Calculated properties

Calculations on a free-standing 2D crystal of ZrHf₂S₂Se₄ (uniaxial strain of +1.5% in the sheet plane, transverse to the shortest primitive vector) with LDA (remark: doubtful) yield a CBM depth below vacuum of 5.2 eV.